Calculated properties

At the PET-OMAD-S (machine-learned potential) level, rhombohedral Hg₄Cd₃Se₂Te₅ (space group R3m) shows a formation energy per atom of -0.26 eV/atom.
At the DFT (PBEsol) level, monoclinic CdTiVO₄ (space group Cm) (remark: doubtful) shows a formation energy per atom of -2.13 eV/atom.
According to r2SCAN meta-GGA, monoclinic CdHgZn₈Se₆Te₄ (space group C2) has a formation energy per atom of -0.65 eV/atom.
At the HSE06 hybrid DFT level, hexagonal LuIn₃C₃ (space group P6₃/mmc) shows a formation energy per atom of 0.46 eV/atom.
According to optB86b-vdW, trigonal Ti₂TaV₃C₄ (space group P3̄m1) (remark: doubtful: it includes the strain energy of another functional's geometry) has a formation energy per atom of -0.52 eV/atom.
According to DFT (PBEsol), Al4Te3Se3 (space group Cm) has a formation energy per atom of -0.60 eV/atom.
According to PET-OMat-S (machine-learned potential), NbNi4Co (space group F-43m) has a formation energy per atom of -0.12 eV/atom.
According to r2SCAN meta-GGA, rhombohedral TiAlCu₃ (space group R3m) (R3m order with 50% unlike pairs) has a formation energy per atom of -0.15 eV/atom.
At the r2SCAN+D3(BJ) level, rhombohedral Tl₂O (dithallium oxide) (space group R3̄m) shows a formation energy per atom of -0.70 eV/atom. As measured, it has a formation enthalpy of -175.3 kJ/mol (298 K).
At the PET-OMat-S+D3(BJ) (machine-learned potential) level, cubic HfMnRhGe (space group F4̄3m) shows a formation energy per atom of -0.56 eV/atom.
At the r2SCAN+rVV10 level, tetragonal LaRuGe (space group P4/nmm) shows a formation energy per atom of -0.74 eV/atom.
At the HSE06 hybrid DFT level, Sr2SnCl8 (space group C2/m) (remark: doubtful: it includes the strain energy of another functional's geometry) shows a formation energy per atom of -1.84 eV/atom.